Simulation summary

Ga5ScN6 (P3m1)
functional: LDA
mh* (harmonic average over directions): 0.537 m0

Ge₃Si₁₁ (Imm2, orthorhombic), uniaxially strained by +1.5% along [100]
functional: PBE
mh* (harmonic average over directions): 0.198 m0

Bi₂ScAlO₆ (C2/m, monoclinic)
functional: SCAN
remark: doubtful
mh* (harmonic average over directions): 1.550 m0

CsAuF₂ (R-3m, rhombohedral)
functional: PBE
remark: doubtful
mh* (harmonic average over directions): 2.203 m0